Simulation summary

At the rev-vdW-DF2 on r2SCAN+rVV10 geometries level, one HF molecule in hydrogenated a-Si containing 10 atomic percent hydrogen (represented by H12Si108) (at one cell's lowest site, centred 2.89 Å from the nearest atom of the undisturbed glass, closest contact H to Si 2.28 Å) (remark: not checked against measurements; a learned potential made the glass; for the intact gas, which may also react with the glass) shows a binding energy of the dissolved species in the host (free gas as zero, negative if bound) of -0.20 eV.
At the RPBE on rescaled r2SCAN geometries level, interstitial fluorine in tungsten [#223] (most stable site, F next to 5 W, F taken from F2 gas) (remark: not checked against measurements) shows an energy of solution ΔE_sol (ZPE not included) of 2.52 eV and an energy of dissolution (r2SCAN ZPVE included) of 2.57 eV.